First-principles data

We ran HSE06+D3(BJ) on an O vacancy with added F near the interface of amorphous Al2O3 on monolayer WSe2 (1.7 Å into the amorphous Al2O3 from interface 1) (remark: one site in one model; not checked against measurements) and found that its ΔE_rxn for passivation against F2 molecules at a mid-gap EF of monolayer WSe2 (negative exothermic) is -5.22 eV and its passivation reaction energy (negative if exothermic) from HF, releasing 1/2 H2 (Fermi level at mid-gap of monolayer WSe2) is -2.32 eV.